Calculated properties

Within PBEsol on HSE06 geometries, the model's 48 As atoms bonded to four Ga in the GaAs in a stack of Al2O3 on GaAs(001) with Ga termination (remark: atoms' shifts narrowly missed their lab check; one small model of the interface) is found to have a ⟨ΔE_B⟩ of As 3d (initial state, zero at the mean line inside the GaAs) of -0.03 eV, a minimum initial-state As 3d core-level shift relative to the mean line inside the GaAs of -0.40 eV and a highest initial-state As 3d binding-energy shift ΔE_B, measured from the mean peak position inside the GaAs of 0.13 eV. The model's 16 As atoms bonded to two In, one Al and one Ga in the In0.5Ga0.5As in a stack of fully strained In0.5Al0.5As epilayer on In0.5Ga0.5As(001) was studied in PBEsol on HSE06 geometries (remark: atoms' shifts narrowly missed their lab check; one small model of the interface; the alloy is an ordered stand-in), where its ⟨ΔE_B⟩ of As 3d (initial state, zero at the mean line inside the In0.5Ga0.5As) equals -0.09 eV, its minimum initial-state As 3d core-level shift relative to the mean line inside the In0.5Ga0.5As equals -0.09 eV and its highest initial-state As 3d binding-energy shift ΔE_B, measured from the mean peak position inside the In0.5Ga0.5As equals -0.08 eV. Within PBEsol on HSE06 geometries, the model's 2 As atoms bonded to one Al, one Ga, one H and one In in the In0.5Ga0.5As in a stack of Al2O3 on As-terminated In0.5Ga0.5As(001) (remark: atoms' shifts narrowly missed their lab check; one small model of the interface; the alloy is an ordered stand-in) is found to have a ⟨ΔE_B⟩ of As 3d (initial state, zero at the mean line inside the In0.5Ga0.5As) of 0.16 eV, a minimum initial-state As 3d core-level shift relative to the mean line inside the In0.5Ga0.5As of 0.02 eV and a highest initial-state As 3d binding-energy shift ΔE_B, measured from the mean peak position inside the In0.5Ga0.5As of 0.30 eV.